DFT results

the titanium vanadium oxide Ti2VO6 (space group #58) was studied in CHGNet 0.3.0 (machine-learned potential), where its volume equals 11.3 A^3/atom.
Within PET-OMat-S (machine-learned potential), CoCuAl intermetallic (space group #107) is found to have a volume of 11.9 A^3/atom.